First-principles data

| crystal | symmetry | functional | result |
|---|---|---|---|
| SrAl2Ge2 | P-3m1 | r2SCAN | elastic constant C11 137 GPa; elastic constant C12 30.2 GPa; elastic constant C13 26.0 GPa; elastic constant C33 113 GPa; elastic constant C44 38.9 GPa; elastic constant C14 9.6 GPa |
| La4Ag3 | I4/mmm | r2SCAN | elastic constant C11 55.8 GPa; elastic constant C12 22.5 GPa; elastic constant C13 31.3 GPa; elastic constant C33 51.1 GPa; elastic constant C44 21.7 GPa; elastic constant C66 23.8 GPa |
| Ca₃Au₄ | R3̄ | r2SCAN | elastic constant C11 81.1 GPa; elastic constant C12 45.5 GPa; elastic constant C13 50.5 GPa; elastic constant C33 70.9 GPa; elastic constant C44 22.9 GPa; elastic constant C14 -1.5 GPa |
| Co4Al13 | C2/m | r2SCAN | elastic constant C46 3.1 GPa |
| Ag₂InSe₂S | Cc | r2SCAN+rVV10 | elastic constant C44 4.3 GPa; elastic constant C55 8.7 GPa; elastic constant C66 11.1 GPa; elastic constant C15 7.0 GPa; elastic constant C25 -4.3 GPa; elastic constant C35 0.5 GPa |
| TaCoB3 | Cmcm | r2SCAN | elastic constant C11 539 GPa; elastic constant C12 174 GPa; elastic constant C13 179 GPa; elastic constant C22 669 GPa; elastic constant C23 145 GPa; elastic constant C33 628 GPa |
| La2Ag3Au | Pmm2 | r2SCAN | elastic constant C11 63.0 GPa; elastic constant C12 46.2 GPa; elastic constant C13 45.4 GPa; elastic constant C22 113 GPa; elastic constant C23 86.4 GPa; elastic constant C33 113 GPa |
| BaPtSi₃ | I4mm | r2SCAN | elastic constant C11 168 GPa; elastic constant C12 62.5 GPa; elastic constant C13 60.9 GPa; elastic constant C33 161 GPa; elastic constant C44 66.9 GPa; elastic constant C66 54.9 GPa |
| CaCrO₃ | Pnma | r2SCAN+U | elastic constant C44 118 GPa; elastic constant C55 111 GPa; elastic constant C66 118 GPa |
| Tl2SeBr6 | I4/m | r2SCAN+rVV10 | elastic constant C16 -2.1 GPa |
| Ca2ScAg2 | P4/mbm | r2SCAN | elastic constant C11 69.8 GPa; elastic constant C12 31.4 GPa; elastic constant C13 38.6 GPa; elastic constant C33 54.4 GPa; elastic constant C44 26.6 GPa; elastic constant C66 19.4 GPa |
| NdRuGe | P4/nmm | r2SCAN | elastic constant C11 175 GPa; elastic constant C12 58.6 GPa; elastic constant C13 56.3 GPa; elastic constant C33 113 GPa; elastic constant C44 28.7 GPa; elastic constant C66 90.5 GPa |
| V₂Ru₅Si | Pbam | r2SCAN | elastic constant C11 506 GPa; elastic constant C12 164 GPa; elastic constant C13 196 GPa; elastic constant C22 510 GPa; elastic constant C23 210 GPa; elastic constant C33 449 GPa |
| W5As4 | I4/m | r2SCAN | elastic constant C16 34.7 GPa |
| Ba₂SmInSe₅ | Cmc2₁ | r2SCAN+rVV10 | elastic constant C11 88.9 GPa; elastic constant C12 24.0 GPa; elastic constant C13 32.3 GPa; elastic constant C22 53.1 GPa; elastic constant C23 27.9 GPa; elastic constant C33 59.2 GPa |
| C₁₂H₁₆F₆N₂O₄V₂ | P1̄ | r2SCAN+rVV10 | elastic constant C24 2.3 GPa; elastic constant C25 2.5 GPa; elastic constant C26 1.2 GPa; elastic constant C34 -3.7 GPa; elastic constant C35 -33.5 GPa; elastic constant C36 3.7 GPa |
| Ba₆SeS₃Br₂ | C2/m | r2SCAN+rVV10 | elastic constant C44 34.1 GPa; elastic constant C55 34.1 GPa; elastic constant C66 23.3 GPa; elastic constant C15 -15.3 GPa; elastic constant C25 15.3 GPa; elastic constant C35 0.0 GPa |
| MgNb₄Rh₅ | P4/mmm | r2SCAN | elastic constant C11 308 GPa; elastic constant C12 132 GPa; elastic constant C13 158 GPa; elastic constant C33 288 GPa; elastic constant C44 96.3 GPa; elastic constant C66 42.6 GPa |
| SrZnSn₂ | P2₁/m | r2SCAN | elastic constant C44 33.7 GPa; elastic constant C55 22.3 GPa; elastic constant C66 22.1 GPa; elastic constant C15 -0.1 GPa; elastic constant C25 3.7 GPa; elastic constant C35 -2.1 GPa |
| Zn₂(PO₄)(OH) | P1̄ | r2SCAN | elastic constant C44 39.4 GPa; elastic constant C55 35.0 GPa; elastic constant C66 43.3 GPa; elastic constant C14 -0.7 GPa; elastic constant C15 19.6 GPa; elastic constant C16 8.2 GPa |
| Fe₂CoPd₃ | Cmmm | r2SCAN | elastic constant C11 226 GPa; elastic constant C12 165 GPa; elastic constant C13 146 GPa; elastic constant C22 213 GPa; elastic constant C23 143 GPa; elastic constant C33 270 GPa |
| BaAuAl₂Sn | I4mm | r2SCAN | elastic constant C11 104 GPa; elastic constant C12 40.9 GPa; elastic constant C13 45.7 GPa; elastic constant C33 81.6 GPa; elastic constant C44 41.5 GPa; elastic constant C66 37.5 GPa |
| Pd₂Pt₂Cu₅ | P1̄ | r2SCAN | elastic constant C24 -1.4 GPa; elastic constant C25 -26.0 GPa; elastic constant C26 0.5 GPa; elastic constant C34 1.0 GPa; elastic constant C35 5.6 GPa; elastic constant C36 -8.9 GPa |
| Y5HfP6 | C2/m | r2SCAN | elastic constant C46 21.1 GPa |
| Sr₃CaPd₈ | R3m | r2SCAN | elastic constant C11 146 GPa; elastic constant C12 70.7 GPa; elastic constant C13 64.6 GPa; elastic constant C33 153 GPa; elastic constant C44 31.9 GPa; elastic constant C14 -8.1 GPa |
| Pd5Pt4Al4 | I4/m | r2SCAN | elastic constant C16 4.3 GPa |
| Sr₆PdN | C2/m | r2SCAN+rVV10 | elastic constant C44 9.9 GPa; elastic constant C55 15.4 GPa; elastic constant C66 9.2 GPa; elastic constant C15 0.9 GPa; elastic constant C25 0.0 GPa; elastic constant C35 0.8 GPa |
| NaTm(SO₄)₂ | P2₁/m | r2SCAN | elastic constant C11 92.8 GPa; elastic constant C12 24.7 GPa; elastic constant C13 14.2 GPa; elastic constant C22 158 GPa; elastic constant C23 31.2 GPa; elastic constant C33 46.9 GPa |
| CaO2 | C2/c | r2SCAN | elastic constant C46 3.3 GPa |
| Sc₄BiSb₂Te | P2/m | r2SCAN+rVV10 | elastic constant C46 18.9 GPa |
| MnAsSe | P21/c | r2SCAN | elastic constant C11 93.9 GPa; elastic constant C12 44.9 GPa; elastic constant C13 43.0 GPa; elastic constant C22 110 GPa; elastic constant C23 61.7 GPa; elastic constant C33 117 GPa |
| WMo₃Fe₈ | P3m1 | r2SCAN | elastic constant C11 362 GPa; elastic constant C12 132 GPa; elastic constant C13 126 GPa; elastic constant C33 370 GPa; elastic constant C44 102 GPa; elastic constant C14 0.6 GPa |